r2SCAN predicts that the rhombohedral HfZr₃C₂(022̄1) surface (R3̄m) has a surface energy γ of 2.30 J m-2.

r2SCAN gives the triclinic PbMg₈Hg₃S₁₂(001) surface (P1) a surface energy γ of 0.36 J m-2.

r2SCAN gives the hexagonal CaCuSb(101̄3) surface (P6₃/mmc) a surface energy γ of 0.82 J m-2.

r2SCAN gives the triclinic SrCaAl₂Si₂N₆(011) surface (P1) a surface energy γ of 1.78 J m-2.

r2SCAN+rVV10 gives the (001) surface of Zr3GaO (Cmcm) a surface energy γ of 2.25 J m-2.

r2SCAN predicts that the (210) surface of MgAl2GeN4 (Pmn21) has a surface energy γ of 2.15 J m-2.

PBEsol gives the hexagonal Cu₂ZrSn(112̄1) surface (P6₃/mmc) a surface energy γ of 1.64 J m-2.

r2SCAN+rVV10 gives the (001) surface of YAg2 (I4/mmm) a surface energy γ of 1.57 J m-2.

r2SCAN predicts that the (110) surface of Ca2SnN2 (P42/mbc) has a surface energy γ of 0.75 J m-2.

r2SCAN predicts that the (211) surface of MgAlCrS4 (Imma) (remark: may be polar) has a surface energy γ of 0.80 J m-2.

r2SCAN+rVV10 gives the (210) surface of CuV2Te4 (Fd-3m) a surface energy γ of 0.65 J m-2.

r2SCAN+U+rVV10 predicts that the triclinic Pb₅Ti₅O₁₄(101) surface (P1) has a surface energy γ of 1.12 J m-2.

r2SCAN predicts that the cubic La₃Co₄Si₄(211) surface (I4̄3m) has a surface energy γ of 1.48 J m-2.

r2SCAN predicts that the cubic LiCa₄Ga(110) surface (F4̄3m) has a surface energy γ of 0.60 J m-2.

r2SCAN gives the hexagonal Mg₂BiN(101̄0) surface (P6₃/mmc) a surface energy γ of 0.76 J m-2.

r2SCAN gives the orthorhombic Sc₄As₃Te(010) surface (Cmmm) a surface energy γ of 0.62 J m-2.

r2SCAN predicts that the tetragonal TcPdAl₂(112) surface (P4/mmm) has a surface energy γ of 2.33 J m-2.

r2SCAN+rVV10 gives the trigonal Zr₂O(0001) surface (P312) a surface energy γ of 1.92 J m-2.

r2SCAN predicts that the orthorhombic hafnium titanate(010) surface (Cmmm) has a surface energy γ of 1.13 J m-2.

r2SCAN+rVV10 gives the (031) surface of Tl2CdBr2Cl2 (Ama2) a surface energy γ of 0.27 J m-2.

r2SCAN predicts that the triclinic Sr₈LaZr₇O₂₄(021̄) surface (P1̄) has a surface energy γ of 1.10 J m-2.

PBEsol gives the orthorhombic Sc₅Si₄(101) surface (Pnma) a surface energy γ of 1.53 J m-2.

r2SCAN predicts that the (1-33) surface of Ti4Ta2Nb5 (P-1) has a surface energy γ of 2.18 J m-2.

r2SCAN gives the triclinic Ba₂₄CrZr₅O₃₆(101̄) surface (P1̄) (remark: may be polar) a surface energy γ of 0.72 J m-2.

r2SCAN gives the orthorhombic TiNbB₃(131) surface (Cmcm) a surface energy γ of 3.14 J m-2.

r2SCAN gives the triclinic Pb₄TiO₁₀(1̄12) surface (P1̄) (remark: perhaps lowered by a distortion) a surface energy γ of 0.85 J m-2.

r2SCAN gives the orthorhombic AgZn₂GaO₄(010) surface (Pmn2₁) a surface energy γ of 0.94 J m-2.

r2SCAN predicts that the (0001) surface of Sc2Ni3Ir (R-3m) (no spin) has a surface energy γ of 2.07 J m-2.

r2SCAN predicts that the hexagonal TaRu₃(202̄1) surface (P6̄m2) has a surface energy γ of 2.66 J m-2.

r2SCAN+D4 gives the orthorhombic Si₂Te(010) surface (Cmcm) a surface energy γ of 0.13 J m-2.

r2SCAN gives the cubic Y₈NbPd₇Bi₈(210) surface (F4̄3m) a surface energy γ of 1.08 J m-2.

r2SCAN predicts that the hexagonal LaRh₃Ga₂(303̄1) surface (P6/mmm) has a surface energy γ of 1.62 J m-2.